First-principles data

Compound	Functional	Remark	Enthalpy change for the reaction at 298 K [kJ mol⁻¹]
gas-phase reaction RuO4 → RuO2 + O2	r²SCAN-D4//PBE0-D3(BJ)	not checked against measurements; the program warned about an electronic state	399.5